an SnS-type monolayer of Si2STe (Si and S above, Si and Te below) (relaxed from a polar start) was studied in r2SCAN+rVV10 (remark: not checked against measurements; another form is lower than the polar one), where its closest Si–S contact around 5-coordinate Si equals 2.26 angstrom, its maximum Si-S distance for Si with 5 neighbors equals 3.63 angstrom, its closest Si–Te contact around 5-coordinate Si equals 2.63 angstrom and its maximum Si-Te distance for Si with 5 neighbors equals 3.31 angstrom.